First-principles data

Formula  Space group  Method  Result
cubic Li2S  Fm-3m  BSE on r²SCAN  S K-edge linear dichroism 0.00 Mb; BSE core-exciton binding energy of the first S K-edge peak -0.9 eV
iridarsenite (IrAs2)  -  r²SCAN  formation energy per atom -0.56 eV/atom